First-principles data

Formula  System  Theory  Remark  Unfolded spectral weight at the Fermi wave vector kF [%]  Tl character of the band at the Fermi surface [%]  Contribution of the replaced host atom to the band at the Fermi surface before doping [%]
crystalline SiGe (F-43m) containing 6.25 Tl_Si impurities per hundred Si sites (1.5×10²¹ cm⁻³)  non-SOC calculation, ordered alloy host at its undoped r2SCAN lattice constants, periodic neutral impurity array  DFT-r2SCAN  not checked against measurements  62  10  2.5